DFT results

r²SCAN+rVV10 predicts that P-4m2 Ga2AsP(100) [zincblende (110)] on Cmcm BaPdS2(110) has a work of separation (WoS) of 0.570 J/m^2, a shortest nearest-neighbour distance across the interface of 2.43 Å and an interfacial dipole shift of 1.62 eV.
r²SCAN+rVV10 predicts that a film of Nb(110) on TaN-terminated Ta₂N(112̄1) (ε-Fe2N type) has an interfacial cleavage energy of 4.21 J/m^2, a Wad (capped at 2γ_metal) of 4.21 J/m^2, a contact angle θ of 45.6 ° and an equilibrium interface separation deq of 2.19 Å.
r²SCAN+rVV10 gives orthorhombic KNbO₃(010) on a cubic SrTiO₃(110) substrate a work of separation (WoS) of 2.76 J/m^2, a shortest nearest-neighbour distance across the interface of 2.03 Å and an interfacial dipole shift of 0.232 eV.
r²SCAN+rVV10 gives monoclinic Cu₆Sn₅(001) on a tetragonal CoPt(100) substrate a work of separation (WoS) of 3.50 J/m^2, a shortest nearest-neighbour distance across the interface of 2.51 Å and a contact potential across the interface of -0.230 eV.